H interstitial near the nitrided SiO<sub>2</sub>/4H-SiC interface on the polar faces (nitrided SiO<sub>2</sub>/4H-SiC(0001) interface 1 (Si face), 1.9 Å into the a-SiO<sub>2</sub>, bound to 1 N in the +1 charge state and 1 Si in the -1 state) was studied in HSE06 (remark: one site in one model; shallow levels aren't counted), where its favoured charge state with the Fermi energy at the 4H-SiC VBM equals 1 e and its stable charge q for a Fermi energy at the 4H-SiC conduction-band edge equals -1 e.